Simulation summary

B2 AlFe, Cu replacing Fe, 1/16 substitution | PBEsol+DMFT | largest local d moment surviving at long times in the paramagnet 1.561 μ_B | largest unscreened (instantaneous) d-shell local moment 2.133 μ_B
BaVN3 in Cmcm, (100) surface, 6.4 Å film | PBEsol+DMFT | largest local d moment surviving at long times in the paramagnet 0.920 μ_B | largest unscreened (instantaneous) d-shell local moment 1.761 μ_B
CrRu2Sn in R-3m | PBEsol+DMFT | largest local d moment surviving at long times in the paramagnet 2.746 μ_B | largest unscreened (instantaneous) d-shell local moment 3.121 μ_B
orthorhombic RhAsS (010) surface in Pca21, No. 29, 11.5 Å thick | PBEsol+DMFT | largest local d moment surviving at long times in the paramagnet 0.038 μ_B | largest unscreened (instantaneous) d-shell local moment 1.194 μ_B
CoNi in P-6m2, (11-20) surface, 6.1 Å film | PBEsol+DMFT | largest local d moment surviving at long times in the paramagnet 1.641 μ_B | largest unscreened (instantaneous) d-shell local moment 1.883 μ_B | mass enhancement factor 3.482
V5O12 in P1, Ti substituting for V (site 5 of 5), 20% Ti | PBEsol+DMFT | largest local d moment surviving at long times in the paramagnet 0.079 μ_B | largest unscreened (instantaneous) d-shell local moment 1.469 μ_B
orthorhombic NiDy2BaO5 (100) surface in Immm, No. 71, 5.6 Å thick | PBEsol+DMFT | largest local d moment surviving at long times in the paramagnet 1.869 μ_B | largest unscreened (instantaneous) d-shell local moment 1.916 μ_B
tetragonal CoHf2N2 in I4/mmm, No. 139 | PBEsol+DMFT | largest local d moment surviving at long times in the paramagnet 0.412 μ_B | largest unscreened (instantaneous) d-shell local moment 1.409 μ_B | mass enhancement factor 1.793
hexagonal RuTa2N3 (10-10) surface in P-62m, No. 189, 4.4 Å thick | PBEsol+DMFT | largest local d moment surviving at long times in the paramagnet 0.585 μ_B | largest unscreened (instantaneous) d-shell local moment 1.711 μ_B | mass enhancement factor 1.357
monoclinic Al2Co3Ag3 in Pm, No. 6 | PBEsol+DMFT | largest local d moment surviving at long times in the paramagnet 1.191 μ_B | largest unscreened (instantaneous) d-shell local moment 1.685 μ_B | mass enhancement factor 2.817
monoclinic Co2Ir3Ru2 (100) surface in C2/m, No. 12, 8.7 Å thick | PBEsol+DMFT | largest local d moment surviving at long times in the paramagnet 1.227 μ_B | largest unscreened (instantaneous) d-shell local moment 1.788 μ_B | mass enhancement factor 1.974
monoclinic BiCu2O4 in C2/c, No. 15, Sb replacing Bi, 1/4 substitution | PBEsol+DMFT | largest local d moment surviving at long times in the paramagnet 0.750 μ_B | largest unscreened (instantaneous) d-shell local moment 0.921 μ_B
tetragonal FeSi2 in P4/mmm, No. 123, Sc replacing Fe, doped with 12.5% scandium | PBEsol+DMFT | largest local d moment surviving at long times in the paramagnet 0.320 μ_B | largest unscreened (instantaneous) d-shell local moment 1.638 μ_B
Ni2Co6Fe, (001) slab, thickness: approx. 10 Å, indexing: ordered cell | PBEsol+DMFT | largest local d moment surviving at long times in the paramagnet 1.721 μ_B | largest unscreened (instantaneous) d-shell local moment 2.336 μ_B
Co3B in I-42m | PBEsol+DMFT | largest local d moment surviving at long times in the paramagnet 0.570 μ_B | largest unscreened (instantaneous) d-shell local moment 1.541 μ_B | mass enhancement factor 1.861
cubic AlNiRuMn (110) surface in F-43m, No. 216, 8.2 Å thick | PBEsol+DMFT | largest local d moment surviving at long times in the paramagnet 3.793 μ_B | largest unscreened (instantaneous) d-shell local moment 3.916 μ_B
NbIr2 in I41/amd | PBEsol+DMFT | largest local d moment surviving at long times in the paramagnet 0.059 μ_B | largest unscreened (instantaneous) d-shell local moment 1.697 μ_B | mass enhancement factor 1.048
tetragonal Ga4Zr4TiHf in P4/m, No. 83 | PBEsol+DMFT | largest local d moment surviving at long times in the paramagnet 0.755 μ_B | largest unscreened (instantaneous) d-shell local moment 1.737 μ_B | mass enhancement factor 1.236
tetragonal Al2Co2Ti in I4/mmm, No. 139, neutral antisite Al on the Co sublattice, 25-atom supercell | PBEsol+DMFT | largest local d moment surviving at long times in the paramagnet 0.623 μ_B | largest unscreened (instantaneous) d-shell local moment 1.664 μ_B
cubic Ni in Fm-3m, No. 225, substitutional In impurity, 1/27 substitution | PBEsol+DMFT | largest local d moment surviving at long times in the paramagnet 0.322 μ_B | largest unscreened (instantaneous) d-shell local moment 1.045 μ_B
trigonal VNb4C2N3 in P3m1, No. 156 | PBEsol+DMFT | largest local d moment surviving at long times in the paramagnet 0.216 μ_B | largest unscreened (instantaneous) d-shell local moment 1.744 μ_B
tetragonal VSiTe in P4/nmm, No. 129 | PBEsol+DMFT | largest local d moment surviving at long times in the paramagnet 0.352 μ_B | largest unscreened (instantaneous) d-shell local moment 1.912 μ_B
MnAsSe, (001) slab, ~8 Å thick, indexed on the ordered crystal's axes, outermost As replaced by Sb | PBEsol+DMFT | largest local d moment surviving at long times in the paramagnet 3.213 μ_B | largest unscreened (instantaneous) d-shell local moment 3.427 μ_B
trigonal Ru2SrO6 in P-31m, No. 162 | PBEsol+DMFT | largest local d moment surviving at long times in the paramagnet 0.787 μ_B | largest unscreened (instantaneous) d-shell local moment 1.854 μ_B
tetragonal PdRh2Ru in P4/mmm, No. 123 | PBEsol+DMFT | largest local d moment surviving at long times in the paramagnet 0.152 μ_B | largest unscreened (instantaneous) d-shell local moment 1.635 μ_B | mass enhancement factor 1.212
trigonal Al3Pt2 in P-3m1, No. 164, Fe replacing Al (6-fold site), 1/18 substitution | PBEsol+DMFT | largest local d moment surviving at long times in the paramagnet 3.120 μ_B | largest unscreened (instantaneous) d-shell local moment 3.240 μ_B
IrRhAl6 in C2/m | PBEsol+DMFT | largest local d moment surviving at long times in the paramagnet 0.027 μ_B | largest unscreened (instantaneous) d-shell local moment 1.110 μ_B | mass enhancement factor 1.008
tetragonal AlZn2Te4 in P-42m, No. 111, Mn replacing Zn, 1/8 substitution | PBEsol+DMFT | largest local d moment surviving at long times in the paramagnet 4.047 μ_B | largest unscreened (instantaneous) d-shell local moment 4.135 μ_B
Cr3Si-type RhNb3 | PBEsol+DMFT | largest local d moment surviving at long times in the paramagnet 0.089 μ_B | largest unscreened (instantaneous) d-shell local moment 1.732 μ_B
Mg3VO4 in Pm-3m, neutral O vacancy (next to 6 Mg), 32-atom cell | PBEsol+DMFT | largest local d moment surviving at long times in the paramagnet 2.912 μ_B | largest unscreened (instantaneous) d-shell local moment 2.989 μ_B
triclinic TiLi2Cs2O4 in P-1, No. 2, neutral O vacancy defect (site 2 of 4), 36-atom supercell | PBEsol+DMFT | largest local d moment surviving at long times in the paramagnet 0.067 μ_B | largest unscreened (instantaneous) d-shell local moment 1.274 μ_B
orthorhombic Co2BaS3 in Cmcm, No. 63, I replacing S (4-fold site), 1/12 substitution | PBEsol+DMFT | largest local d moment surviving at long times in the paramagnet 1.373 μ_B | largest unscreened (instantaneous) d-shell local moment 1.806 μ_B